formula & space group & case & theory & remark & result \\
\hline
Hg3S2Se & P3m1 & - & Stillinger-Weber (force field) & - & mean atomic volume 26.1 Å3/atom \\
MoW2S4Se2 & Cm & - & PBE+D3(BJ) & - & harmonic average of the effective mass of holes over crystal directions 0.732 m_0 \\
V2GeO & Cmmm & at 12 GPa & PBEsol & - & mean atomic volume 11.3 Å3/atom \\
SnWO5 & Pmc21 & -1.6% biaxial strain in the (100) plane & PBE & - & longest center-to-vertex distance in the W coordination polyhedron 1.887 angstrom; relative change in the (100) interplanar spacing -0.002 % \\
Al2GaSb3 & P3m1 & +1.6% biaxial strain in the (10-10) plane & PET-OMAD-S+D3(BJ) (machine-learned potential) & - & total energy per atom referenced to zero strain 4.623 meV/atom; average of the two in-plane principal stresses (tension taken as positive) 1.622 GPa \\
ordered Sn0.5Si0.5O2 & C2 & -1% uniaxial strain along [100] & PBE & - & lattice parameter a 5.266 angstrom; lattice parameter b 9.452 angstrom; lattice parameter c 9.000 angstrom; ρ_calc 3.126 g/cc; average nearest-neighbor distance ⟨dNN⟩ 1.708 angstrom; minimum first-shell distance around Si 1.622 angstrom \\
W2ZnMgO8 & P2 & +1% biaxial strain in the (001) plane & PET-OMAD-S (machine-learned potential) & - & total energy per atom referenced to zero strain 1.539 meV/atom; average of the two in-plane principal stresses (tension taken as positive) 2.201 GPa \\
Mo2HfN3 & C2/m & +0.8% biaxial strain in the (010) plane & PBEsol & - & longest center-to-vertex distance in the Mo coordination polyhedron 2.241 angstrom; relative change in the (010) interplanar spacing -0.602 % \\
ordered SnSe0.5Te0.5 & P4mm & - & rev-vdW-DF2 & - & mean atomic volume 27.3 Å3/atom \\
SnGe3Se2Te2 & Pm & - & PBEsol & doubtful: it includes the strain energy of another functional's geometry & formation energy -0.18 eV per atom \\
InAlAsBi & P3m1 & - & LDA & - & B0 50 GPa \\
In3P2Sb & Imm2 & - & PET-OMat-S (machine-learned potential) & - & mean atomic volume 29.5 Å3/atom \\
Pt3Ti3Ge2Si & P3m1 & +1% biaxial strain in the (0001) plane & PBE & - & relative change in the (0001) interplanar spacing -0.734 % \\
SnTi2Ba3O9 & Pmm2 & +4.5% uniaxial strain along [010], other dimensions held & MACE-MPA-0 (machine-learned potential) & - & total energy per atom referenced to zero strain 18.98 meV/atom; longitudinal stress in uniaxial tension (+) or compression (−) 9.004 GPa \\
TaWC2 & P4/mmm & +2.4% biaxial strain in the (001) plane, other dimensions held & PBEsol & - & near-Fermi-level density of states (DOS, window half-width ≈ 0.2 eV) 0.411 states/eV per atom; mean Fermi velocity ⟨vF⟩ 8.262 10⁵ m/s; average of the two in-plane principal stresses (tension taken as positive) 19.76 GPa \\
rock-salt RbI & Fm-3m & at 1.5 GPa & rSCAN & - & harmonic average of the effective mass of holes over crystal directions 1.014 m_0 \\
AlB2P2As & I-4m2 & - & PET-OMAD-S (machine-learned potential) & - & mean atomic volume 14.9 Å3/atom \\
Al6P2AsSb3 & Pmm2 & - & RPBE & - & harmonic average of the effective mass of holes over crystal directions 0.254 m_0 \\
Ge5Si2C & P3m1 & - & PBEsol & - & near-Fermi-level density of states (DOS, window half-width ≈ 0.2 eV) 0.087 states/eV per atom \\
SnNCl & P3m1 & -3% uniaxial strain along [1-100], other dimensions held & HSE06@PBE & - & calculated minimum direct band gap 2.225 eV \\
Fe3PtNi3 & R3m & +2.4% biaxial strain in the (0001) plane & PET-OMat-S (machine-learned potential) & - & total energy per atom referenced to zero strain 12.61 meV/atom; average of the two in-plane principal stresses (tension taken as positive) 6.593 GPa \\
WTe2 & - & sheet, +3% biaxial strain in its plane & PET-OMAD-S (machine-learned potential) & - & total energy per atom referenced to zero strain 18.57 meV/atom; mean normal membrane stress (tension positive) 2.731 N/m \\
As3In2GaSe6Te3 & - & sheet & HSE06 & - & calculated minimum direct band gap 1.165 eV \\
antiperovskite PbSr3O & - & - & rSCAN & - & polycrystalline P-wave velocity 4.010 km s⁻¹; S-wave velocity of the polycrystalline material 2.483 km s⁻¹; elastic-constant Debye temperature TD 269.5 K \\